Crystal & Space group & Theory & Volume [Å³ per atom] \\
\hline
AgScSe2 & P4/mmm & PBE & 22 \\